Simulation summary

In-Ga-Zn oxide (amorphous, 10:1:1 metal atomic ratio), O atom (neighbours Ga at 1.80 Å (which has 3 O), In at 2.11 Å (5 O), In at 2.11 Å (5 O); 3.14 Å from the defect) at an O vacancy (charge +1; the missing O was bonded to 3 In and 1 Ga; nearest metals Ga at 1.9 Å, In at 2.3 Å, In at 2.5 Å, In at 2.8 Å and In at 3.5 Å)
functional: LAK on r²SCAN geometries
remark: a learned potential made the glass; this form is never the stable one in HSE06
s-like net spin within the atom's PAW radius: 0.005 electrons
spin-up minus spin-down p occupancy of the atom's PAW sphere: 0.039 electrons